First-principles data

Crystal, Case, Theory, Remark, "ΔE_B(O 1s, initial state) with respect to the pristine-film O average [eV]", Initial-state O 1s core-level binding energy shift relative to the same atom in the defect-free structure [eV]
InGaZnO₄ (amorphous), "O atom (bonded to 1 In, 1 Ga and 2 Zn; 3.61 Å from the defect) at an O vacancy (charge 0; the missing O was bonded to 1 In and 3 Zn; nearest metals In at 1.6 Å, Zn at 1.8 Å, Zn at 2.2 Å, Zn at 2.6 Å and In at 3.2 Å)", r²SCAN, not checked against measurements; a learned potential made the glass; with the core hole its sign may differ, 0.09, -0.03